YRuIrGa₂ [I-4m2, #119] was studied in SOGGA, where its N(E) within ~0.2 eV of EF equals 0.542 states/eV per atom.